{"formula": "Ti(NMe2)4 adsorbed on Si0.5Ge0.5(100)-(2×1), with one Cl on each dimer atom", "case": "coverage 0.82 per nm², reacted: split into TiC6H18N3Cl (with Cl from the surface, unbound) and C2H6N (on Si), 1 Ti-N bond opened", "xc": "RPBE-D3//r2SCAN+rVV10", "remark": "not checked against measurements; one random arrangement of the alloy; other products may be lower", "ΔE_ads, reactive, from the gas phase (exothermic < 0) [eV]": -1.34}
{"formula": "AlMe3 adsorbed on bare bixbyite In2O3(111)", "case": "coverage 0.56 per nm², reacted: split into AlCH3 (on O) and C2H6 (unbound), 2 Al-C bonds opened and 1 C-C bond formed", "xc": "RPBE-D3//r2SCAN+rVV10", "remark": "not checked against measurements; electrons probably enter the slab's conduction band, so it's sensitive to the cell and method; counts from the monomer, though the vapour can be largely dimers; other products may be lower", "ΔE_ads, reactive, from the gas phase (exothermic < 0) [eV]": -4.23}
{"formula": "CH2 adsorbed at the fluorinated (0001) face of α-Al2O3, 15.3 bridging F per square nanometre", "case": "coverage 0.73 per nm², reacted: CH2F (with F from the surface, on Al)", "xc": "HSE06-D3//r2SCAN+rVV10", "remark": "not checked against measurements; other products may be lower", "ΔE_ads, reactive, from the gas phase (exothermic < 0) [eV]": -0.64}
{"formula": "2,2,6,6-tetramethyl-3,5-heptanedione (enol) adsorbed on Si(100)-(2×1), with one H on each dimer atom", "case": "coverage 0.42 per nm², reacted: C11H21O2 (with H from the surface, on Si)", "xc": "r2SCAN+rVV10", "remark": "not checked against measurements; other products may be lower", "ΔE_ads, reactive, from the gas phase (exothermic < 0) [eV]": -1.30}
{"formula": "F2 on TiN(111) with θ(O) = 1 ML in the next N lattice positions and θ(H) = 1/3 ML on top of the O", "case": "coverage 1.08 per nm², reacted: split into 2 × F (on Ti), 1 F-F bond opened", "xc": "r2SCAN+rVV10", "remark": "not checked against measurements; an idealized termination", "ΔE_ads, reactive, from the gas phase (exothermic < 0) [eV]": -8.12}
{"formula": "SiMe3(OMe) adsorbed on bare α-MoO3(010)", "case": "coverage 0.77 per nm², reacted: its Si on 1 O, rearranged, and in the adsorbate 1 Si-C bond opened and 1 C-O bond formed", "xc": "rev-vdW-DF2//r2SCAN+rVV10", "remark": "not checked against measurements; electrons probably enter the slab's conduction band, so it's sensitive to the cell and method; other products may be lower", "ΔE_ads, reactive, from the gas phase (exothermic < 0) [eV]": -1.02}
{"formula": "adsorbed GaCl3 on clean CoSi2(111) with a Si–Co–Si triple layer as the outermost layer", "case": "coverage 0.91 per nm², reacted: split into GaCl2 (on Co and Si) and Cl (on Co and Si), 1 Ga-Cl bond opened", "xc": "r2SCAN+rVV10", "remark": "not checked against measurements; counts from the monomer, though the vapour can be largely dimers; other products may be lower", "ΔE_ads, reactive, from the gas phase (exothermic < 0) [eV]": -2.50}
{"formula": "WOCl4/anatase-TiO2(101), clean surface", "case": "coverage 0.86 per nm², reacted: split into WOCl3 (on O and Ti) and Cl (on Ti), 1 W-Cl bond opened", "xc": "RPBE-D3//r2SCAN+rVV10", "remark": "not checked against measurements; other products may be lower", "ΔE_ads, reactive, from the gas phase (exothermic < 0) [eV]": -1.30}
{"formula": "MeCHO adsorbed on amorphous SiO2 with 4.1 Si-CH3 per nm²", "case": "coverage 0.69 per nm², reacted: C3H7O (with CH3 from the surface, on Si)", "xc": "rev-vdW-DF2//r2SCAN+rVV10", "remark": "not checked against measurements; one small patch, and a learned potential made the glass; other products may be lower", "ΔE_ads, reactive, from the gas phase (exothermic < 0) [eV]": -1.81}
{"formula": "AlMe3 adsorbed on amorphous InGaZnO4 with 6.9 OH per nm²", "case": "coverage 0.86 per nm², reacted: split into AlC2H6 (on O) and CH3 (on Ga), 1 Al-C bond opened", "xc": "ωB97M-V//r2SCAN+rVV10", "remark": "not checked against measurements; one small patch, and a learned potential made the glass; counts from the monomer, though the vapour can be largely dimers; the surface is metastable, as it has a lower form; other products may be lower", "ΔE_ads, reactive, from the gas phase (exothermic < 0) [eV]": -2.92}
{"formula": "B2H6(ads) on clean Mo(110)", "case": "coverage 0.89 per nm², reacted: split into B2H5 (on Mo) and H (on Mo), 2 B-H bonds opened", "xc": "rev-vdW-DF2", "remark": "the same calculation in r2SCAN+rVV10 missed its lab check", "ΔE_ads, reactive, from the gas phase (exothermic < 0) [eV]": -3.43}
{"formula": "SiBr4 on the hydroxylated (-111) facet of monoclinic-phase HfO2 bearing both terminal (2.3 nm⁻²) and bridging (2.3 nm⁻²) OH", "case": "coverage 0.76 per nm², reacted: split into SiBr3 (on Hf and O) and Br (on Hf), 1 Br-Si bond opened", "xc": "r2SCAN+rVV10", "remark": "not checked against measurements; other products may be lower", "ΔE_ads, reactive, from the gas phase (exothermic < 0) [eV]": -2.81}
{"formula": "HfCp(NMe2)3 adsorbed on Ru(0001), with a full layer of H in fcc hollows", "case": "coverage 0.99 per nm², reacted: HfC11H24N3 (with H from the surface, unbound)", "xc": "rev-vdW-DF2", "remark": "not checked against measurements; other products may be lower", "ΔE_ads, reactive, from the gas phase (exothermic < 0) [eV]": -1.20}
{"formula": "PCl3(ads) on clean Ir(111)", "case": "coverage 0.98 per nm², reacted: split into PCl (on Ir) and 2 × Cl (on Ir), 2 P-Cl bonds opened", "xc": "vdW-DF2", "remark": "the same calculation in r2SCAN+rVV10 missed its lab check; other products may be lower", "ΔE_ads, reactive, from the gas phase (exothermic < 0) [eV]": -2.51}
{"formula": "InCl3(ads) on clean W(110)", "case": "coverage 0.88 per nm², reacted: split into In (on W) and 3 × Cl (on W), 3 In-Cl bonds opened", "xc": "vdW-DF2", "remark": "the same calculation in r2SCAN+rVV10 missed its lab check; counts from the monomer, though the vapour can be largely dimers", "ΔE_ads, reactive, from the gas phase (exothermic < 0) [eV]": -4.43}
{"formula": "SiH3(NiPr2) adsorbed on Cl-terminated Ge(100)-(2×1) with one Cl per dimer atom", "case": "coverage 0.78 per nm², reacted: split into SiC6H16NCl (with Cl from the surface, unbound) and H (on Ge), 1 Si-H bond opened", "xc": "rev-vdW-DF2//r2SCAN+rVV10", "remark": "not checked against measurements; other products may be lower", "ΔE_ads, reactive, from the gas phase (exothermic < 0) [eV]": -0.92}